Calculated properties

Formula & Symmetry & Functional & Result & experiment \\
\hline
lanthanum copper oxysulfide & P4/nmm, No. 129 & hybrid DFT (HSE06) & calculated E$_g$^dir 2.89 eV; calculated fundamental gap including spin–orbit effects 2.89 eV & band gap 3.1 eV (298 K), band gap 3.1 eV (ZrCuSiAs type) \\
Cd$_6$Sb$_{12}$Sr$_{11}$ & C2/m, No. 12 & hybrid DFT (HSE06) & calculated E$_g$^dir 0.83 eV; calculated fundamental gap including spin–orbit effects 0.66 eV & - \\
AsBi$_3$Te$_6$ & R3m, No. 160 & HSE06+D3 & calculated E$_g$^dir 0.45 eV; calculated fundamental gap including spin–orbit effects 0.00 eV; crystallographic density D$_x$ 7.95 g cm⁻³; formation energy with respect to competing phases 19 meV/atom & - \\
Ba$_4$Ga$_6$O$_{13}$ & Iba2, No. 45 & hybrid DFT (HSE06) & calculated E$_g$^dir 4.49 eV; crystallographic density D$_x$ 5.36 g cm⁻³; formation energy with respect to competing phases 122 meV/atom & - \\
BiTa3O9 & P21/m & hybrid DFT (HSE06) & calculated E$_g$^dir 4.27 eV; calculated fundamental gap including spin–orbit effects 4.07 eV; crystallographic density D$_x$ 8.82 g cm⁻³; formation energy with respect to competing phases 12 meV/atom & - \\
Lu2GeO5 & C2/c & hybrid DFT (HSE06) & calculated E$_g$^dir 5.55 eV; calculated fundamental gap including spin–orbit effects 5.53 eV & - \\
La$_2$O$_5$Sn & Pnma, No. 62 & hybrid DFT (HSE06) & calculated E$_g$^dir 4.43 eV; calculated fundamental gap including spin–orbit effects 4.43 eV & - \\
B$_2$CaO$_6$Ti & R$\bar{3}$, No. 148 & hybrid DFT (HSE06) & calculated E$_g$^dir 4.91 eV & - \\